cubic Sc₃ZrO₆ (space group Ia3̄) by r²SCAN+rVV10 → bulk modulus 190 GPa